C1 Si1 Sn1 Zr1 [Pmm2] was studied in r²SCAN, where its density of states within about 0.2 eV of the Fermi level equals 0.605 states/eV per atom and its mean Fermi velocity equals 3.789 10⁵ m/s.